Computed values

According to WC, La5Ta2O12 (space group C2/m) (remark: doubtful: it includes the strain energy of another functional's geometry) has a formation energy per atom of -3.41 eV/atom.